Computed values

SiC (P6_3mc), C-site S at an a-type TED, 4H polytype, Burgers vector 1/3⟨11-20⟩, line along [0001], glide plane (1-100), lowest core structure found, one defect per 10.1 Å of line; HSE06 on r2SCAN geometries (remark: the same calculation in r2SCAN missed its lab check in Si; may not be converged with the cell's size; a better reconstructed core would probably bind less); binding energy to the dislocation (positive = attractive) for a mid-gap Fermi level, charge state 0 at the core and +2 in the bulk: 4.24 eV; E_b to the dislocation (q = +2, E_b > 0 attractive): 3.26 eV; E_b to the dislocation (q = +1, E_b > 0 attractive): 5.00 eV; E_b to the dislocation (q = 0, E_b > 0 attractive): 6.47 eV
baddeleyite-type HfO2, complex of a substitutional Sc impurity at the Hf site and the H interstitial (Sc_Hf–H_i), charge +1, spin 1/2, about C1 symmetry, nucleus: Hf with 7 O at 2.02 to 2.26 Å, 2.15 Å from the atom with the most spin; DD-PBE0 on HSE06 geometries; Voronoi spin population of the atom: -0.013 electrons
amorphous InGaZnO_x (In/Ga/Zn molar ratio 5/1/3), Zn atom (bonded to 4 O; 2.56 Å from the defect) at interstitial H (charge -1; as a hydroxyl; nearest metals Zn at 2.6 Å, Zn at 2.6 Å, In at 2.6 Å, In at 2.6 Å and Ga at 2.7 Å); r²SCAN (remark: not checked against measurements; a learned potential made the glass; metals trap two of the electrons, and in HSE06 such forms are almost never as stable as charge +1; includes a lasting rearrangement of the glass; without the cell's charged background, about 0.2 eV higher per unit of positive charge; with the core hole its sign may differ); ΔE_B(Zn 1s, initial state) with respect to the pristine-film Zn average: 0.35 eV; Zn 1s binding energy shift without final-state effects, relative to the same atom in the absence of the defect: 0.20 eV
anatase TiO2 with 1 Sc for Ti and 1 V for Ti in 16 formula units, lowest arrangement found, stress-free; PBEsol (remark: the same calculation in r2SCAN+rVV10 missed its lab check; these methods wrongly put other TiO2 phases below rutile); relative phase energy E − E(rutile): -49.9 meV per formula unit